| Crystal | Symmetry | System | Functional | Remark | Result |
|---|---|---|---|---|---|
| Zr2MoGe2 | P4/mbm | - | AM05 | - | D(E) averaged from about 0.2 eV below to about 0.2 eV above EF 0.331 states/eV per atom |
| TiFe3In2 | P4/mmm | - | r²SCAN | doubtful | D(E) averaged from about 0.2 eV below to about 0.2 eV above EF 0.504 states/eV per atom; spin polarization around the Fermi energy -50.80 %; maximum local spin moment 2.911 Bohr magnetons |
| YCrRh6 | P4/mmm | - | WC | - | D(E) averaged from about 0.2 eV below to about 0.2 eV above EF 0.882 states/eV per atom |
| Cu7AgIn | Imm2 | - | BLYP | - | D(E) averaged from about 0.2 eV below to about 0.2 eV above EF 0.292 states/eV per atom |
| NbO | Pm-3m | +1.5% uniaxial strain along [111] | SCAN | - | D(E) averaged from about 0.2 eV below to about 0.2 eV above EF 0.335 states/eV per atom |
| CaNi2AlSi | I-4m2 | - | r²SCAN | - | D(E) averaged from about 0.2 eV below to about 0.2 eV above EF 0.538 states/eV per atom |
| Sc3RhPd2Ga3 | P-62m | - | OFR2 | - | D(E) averaged from about 0.2 eV below to about 0.2 eV above EF 0.640 states/eV per atom |
| MnP-type NiSi | Pnma | - | LAK | - | D(E) averaged from about 0.2 eV below to about 0.2 eV above EF 0.265 states/eV per atom |
| K2TiN2 | P-3m1 | - | HSE06 | - | D(E) averaged from about 0.2 eV below to about 0.2 eV above EF 0.351 states/eV per atom |
| Pb2ZnSnTe4 | P2/m | - | N12 | - | D(E) averaged from about 0.2 eV below to about 0.2 eV above EF 0.154 states/eV per atom |
| PdPt2Sb2 | R-3m | - | SG4 | - | D(E) averaged from about 0.2 eV below to about 0.2 eV above EF 0.363 states/eV per atom |
| NbS2 | R-3m | +1.5% uniaxial strain along [1-100] | r²SCAN+D3(BJ) | - | D(E) averaged from about 0.2 eV below to about 0.2 eV above EF 0.621 states/eV per atom; average vF 4.375 10⁵ m/s; strain energy 1.966 meV per atom; applied uniaxial stress (σ > 0 for tension) 2.086 GPa |
| NiAgCu6 | Pmm2 | +2% biaxial strain in the (010) plane | SG4 | - | D(E) averaged from about 0.2 eV below to about 0.2 eV above EF 0.401 states/eV per atom |
| V6OsCo | Pm-3 | - | r²SCAN | - | D(E) averaged from about 0.2 eV below to about 0.2 eV above EF 0.755 states/eV per atom |
| Ti6Sc2N | P-3m1 | - | TM | doubtful: the average over energy may be far from the value at the Fermi level itself, and can even change the other way | D(E) averaged from about 0.2 eV below to about 0.2 eV above EF 1.056 states/eV per atom |
| Rh7Al | Fm-3m | -2.25% biaxial strain in the (001) plane | HSE06 | - | D(E) averaged from about 0.2 eV below to about 0.2 eV above EF 0.448 states/eV per atom |
| Ti2FeN | P63/mmc | - | TM | - | D(E) averaged from about 0.2 eV below to about 0.2 eV above EF 0.475 states/eV per atom; spin polarization around the Fermi energy 18.02 %; maximum local spin moment 1.379 Bohr magnetons |
| Cd4Ag5 | I4/mmm | - | r²SCAN | - | D(E) averaged from about 0.2 eV below to about 0.2 eV above EF 0.268 states/eV per atom |
| WMo2Ni | R-3m | - | r²SCAN-L | - | D(E) averaged from about 0.2 eV below to about 0.2 eV above EF 0.932 states/eV per atom; average vF 4.223 10⁵ m/s |
| ScLiAlSn | Pmmm | on the lattice of ScAgAlSn | HSE06 | - | D(E) averaged from about 0.2 eV below to about 0.2 eV above EF 0.236 states/eV per atom; average vF 8.066 10⁵ m/s; Voigt–Reuss–Hill shear modulus 49.22 GPa; Hill Young's modulus EH 115.3 GPa; Hill-averaged Poisson ratio 0.172; longitudinal sound velocity vl (polycrystalline) 5.439 km/s |
| CaLaPt2Si4 | Amm2 | on the lattice of CaLaNi2Si4 | HSE12 | - | D(E) averaged from about 0.2 eV below to about 0.2 eV above EF 0.259 states/eV per atom |
| TiPt2SSe5 | P3m1 | +2% biaxial strain in the (0001) plane | v2-sregTM | - | D(E) averaged from about 0.2 eV below to about 0.2 eV above EF 0.212 states/eV per atom |
| Mg4TaAg5 | P4/mmm | - | HSE06 | - | D(E) averaged from about 0.2 eV below to about 0.2 eV above EF 0.298 states/eV per atom |
| Mo4Ir | I4/m | - | HSE06 | - | D(E) averaged from about 0.2 eV below to about 0.2 eV above EF 0.746 states/eV per atom; Voigt–Reuss–Hill shear modulus 106.8 GPa; Hill Young's modulus EH 286.4 GPa; elastic modulus C11 457.4 GPa; elastic modulus C12 196.2 GPa; elastic modulus C13 247.1 GPa |
| TaSiGe | P3112 | - | r²SCAN | - | D(E) averaged from about 0.2 eV below to about 0.2 eV above EF 0.326 states/eV per atom |
| NiGe2 | C2/m | - | LDA | - | D(E) averaged from about 0.2 eV below to about 0.2 eV above EF 0.331 states/eV per atom |
| HfCuSiP | P4/nmm | - | HSE06 | - | D(E) averaged from about 0.2 eV below to about 0.2 eV above EF 0.119 states/eV per atom |
| PbGe3Se6 | Pm | +6.75% shear strain between [100] and [010] | r²SCAN+rVV10 | - | D(E) averaged from about 0.2 eV below to about 0.2 eV above EF 0.306 states/eV per atom; shear stress component 1.570 GPa |
| rutile MoO2 | - | - | HSE06 | doubtful: the cells may differ in a second way, such as a distortion that only some of them made, so their differences needn't come from the stated change | D(E) averaged from about 0.2 eV below to about 0.2 eV above EF 0.080 states/eV per atom; spin polarization around the Fermi energy 100 %; maximum local spin moment 1.889 Bohr magnetons |
| Y5CoHg4 | P4/mmm | at 1 GPa | HSE03 | - | D(E) averaged from about 0.2 eV below to about 0.2 eV above EF 0.558 states/eV per atom; spin polarization around the Fermi energy 0.31 %; maximum local spin moment 1.795 Bohr magnetons |
| TiCu5 | F-43m | +1% uniaxial strain along [110] | HISS | - | D(E) averaged from about 0.2 eV below to about 0.2 eV above EF 0.452 states/eV per atom; strain energy 0.696 meV per atom; applied uniaxial stress (σ > 0 for tension) 1.735 GPa |
| Ti2Ga | Cmcm | +4.5% shear strain between [001] and [100] | mBEEF | doubtful: the average over energy may be far from the value at the Fermi level itself, and can even change the other way | D(E) averaged from about 0.2 eV below to about 0.2 eV above EF 0.931 states/eV per atom |